transition-state theory on HSE06-D3(BJ)//r²SCAN+rVV10 run on SiO2(101) (α-cristobalite, 4.9 single silanols/nm²), reaction O-TaCl4* + H2 → O-TaHCl3* + HCl (co-reactant's ligand exchange; following O-H* + TaCl5 → O-TaCl4* + HCl; the grafted Ta is bonded to one O and one OH of the surface), 1.63 nm² cell (remark: r2SCAN+rVV10 missed its lab check on barriers; the products lie above the transition state) finished: base-10 logarithm of the forward reaction rate (s⁻¹ per vacant site) for the gaseous reactant at 1 Torr and 100 °C = -10.7, base-10 logarithm of the forward reaction rate (s⁻¹ per vacant site) for the gaseous reactant at 1 Torr and 200 °C = -7.4, base-10 logarithm of the forward reaction rate (s⁻¹ per vacant site) for the gaseous reactant at 1 Torr and 300 °C = -5.3, base-10 logarithm of the forward reaction rate (s⁻¹ per vacant site) for the gaseous reactant at 1 Torr and 400 °C = -3.8
transition-state theory on RPBE//r²SCAN+rVV10 run on Ge(110):H (1 H per top Ge), etch step (*Ge)(*GeH)2GeCl + HF(g) → (*Ge)(*GeH)GeClF + *GeH2 (HF breaking the Ge-Ge chain bond), 1.36 nm² cell (remark: r2SCAN+rVV10 missed its lab check on barriers) finished: base-10 logarithm of the reaction rate in s⁻¹ per unoccupied site, starting from the gaseous reactant at 1 Torr and 25 °C = -35.0, base-10 logarithm of the reaction rate in s⁻¹ per unoccupied site, starting from the gaseous reactant at 1 Torr and 250 °C = -18.6, base-10 logarithm of the reaction rate in s⁻¹ per unoccupied site, starting from the gaseous reactant at 1 Torr and 600 °C = -9.8, log₁₀ of the surface reaction rate constant k (s⁻¹) from the adsorbed state at 25 °C = -27.4
transition-state theory on RPBE//r²SCAN+rVV10 run on clean Si(100) p(2×2) with buckled dimers, reaction SiH2Cl2 → SiH2Cl* + Cl* (dissociative adsorption), 1.18 nm² cell (remark: r2SCAN+rVV10 missed its lab check on barriers; a barrierless path may exist) finished: base-10 logarithm of the forward reaction rate (s⁻¹ per vacant site) for the gaseous reactant at 1 Torr and 200 °C = -2.2, base-10 logarithm of the forward reaction rate (s⁻¹ per vacant site) for the gaseous reactant at 1 Torr and 300 °C = -1.7, base-10 logarithm of the forward reaction rate (s⁻¹ per vacant site) for the gaseous reactant at 1 Torr and 400 °C = -1.3